DFT results

- orthorhombic SrIn2S4 (space group No. 66): PBE lattice parameter a 6.605 Å, lattice constant b 10.60 Å, c 10.71 Å, mass density 3.945 g/cm³, mean NN distance 2.569 Å, minimum first-shell distance around S 2.458 Å